compound	space group	theory	result
Cu₃Ti	#225	DFT-r2SCAN	a-axis lattice constant 5.873 Å; density 7.822 g/cm^3; nearest-neighbor distance averaged over all atoms 2.543 Å; average distance from Cu to its 8 nearest neighbors 2.543 Å
LaPt2B	P3212	DFT-r2SCAN	a-axis lattice constant 5.552 Å; c 7.983 Å